First-principles data

W substituting for Ge (site 1 of 2) in GeSe2 (Fdd2) (1 in 12) was studied in DFT (LDA) (remark: doubtful: it includes the strain energy of another functional's geometry), where its substitution energy E_sub equals 1.3 eV.
A Ge-on-As substitution (Ge_As) in TaNbCAs (P-3m1) (1 in 8) was studied in DFT-PBEsol, where its substitution energy E_sub equals 0.4 eV.
An In-on-Cd substitution (In_Cd) in ordered Mg0.25Cd0.25Zn0.5S (P3m1) (1 in 4) was studied in DFT-PBEsol, where its substitution energy E_sub equals 1.1 eV.
Within TM, a Hf-on-Nb substitution (Hf_Nb) in ordered Ta0.75Nb0.25Mo (P4/mmm) (1 in 4) (remark: doubtful: it includes the strain energy of another functional's geometry) is found to have a substitution energy E_sub of 0.3 eV.
Within MACE-MPA-0 (machine-learned potential), a Bi-on-Si substitution (Bi_Si) in beta-ZrSi (1 in 12) is found to have a substitution energy E_sub of 2.6 eV.
Al substituting for Ge (site 2 of 3) in Sr2Pd3InGe4 (C222) (1 in 12) was studied in r2SCAN+SOC (remark: doubtful: it includes the strain energy of another functional's geometry), where its substitution energy E_sub equals -0.4 eV.
In substituting for Zn (8-fold site) in BaMg6Zn4 (P-6m2) (1 in 12) was studied in DFT-PBEsol, where its substitution energy E_sub equals -0.3 eV.
An Al-on-In substitution (Al_In) in wolframite-type InTaO4 (1 in 8) was studied in DFT-PBEsol, where its substitution energy E_sub equals -2.9 eV.
A Ru-on-Sb substitution (Ru_Sb) in famatinite Cu3SbS4 (1 in 4) was studied in MACE-MPA-0 (machine-learned potential), where its substitution energy E_sub equals 0.3 eV.
Within WC, a Na-on-Zr substitution (Na_Zr) (site 1 of 4) in Zr5Te6 (P-3m1) (1 in 15) (remark: doubtful: it includes the strain energy of another functional's geometry) is found to have a substitution energy E_sub of 1.6 eV.
An Ag-on-Ru substitution (Ag_Ru) in Nb6RuAu (Pm-3) (1 in 4) was studied in DFT-HSE06, where its substitution energy E_sub equals 2.3 eV.
Within MS-PBEl, an I-on-Se substitution (I_Se) (3-fold site) in CuBSe2 (C2/m) (1 in 16) (remark: doubtful: it includes the strain energy of another functional's geometry) is found to have a substitution energy E_sub of 0.6 eV.
Pd substituting for Ag (next to 5 Ag, 4 Sc and 1 Ti) in ScTiAg4 (P4/mmm) (1 in 16) was studied in DFT-PBEsol, where its substitution energy E_sub equals -1.0 eV.
Within DFT-HSE06, Nb substituting for Os in OsClBr3 (Cc) (1 in 6) (remark: doubtful: it includes the strain energy of another functional's geometry) is found to have a substitution energy E_sub of -4.3 eV.
Nb substituting for V in Zr2V3Cr (R-3m) (1 in 12) was studied in r2SCAN+SOC, where its substitution energy E_sub equals 0.1 eV.
Within DFT-HSE06, Ga substituting for Hf in HfSi2 (C2/c) (1 in 10) is found to have a substitution energy E_sub of 4.3 eV.